{"compound": "CoNa2Se2", "space_group": "Ibam, no. 72", "method": "r2SCAN+rVV10", "energy of formation [eV/atom]": -0.88}